## CaLaIrGa in Amm2
r²SCAN results
number of electrons in occupied 5d states per La atom: 2.3
occupied La 5d band centre relative to EF: -2.27 eV
number of electrons in occupied 4f states per La atom: 0.2
occupied La 4f band centre relative to EF: -1.74 eV
number of electrons in occupied 5d states per Ir atom: 8.1
occupied Ir 5d band centre relative to EF: -2.44 eV

## Cs4Pr6C2I13 in I4_1/amd
r2SCAN+rVV10 results
number of electrons in occupied 5p states per Cs atom: 6.0
occupied Cs 5p band centre relative to EF: -11.32 eV
number of electrons in occupied 5d states per Pr atom: 2.2
number of electrons in occupied 2p states per C atom: 3.0
number of electrons in occupied 5p states per I atom: 5.4
occupied I 5p band centre relative to EF: -4.77 eV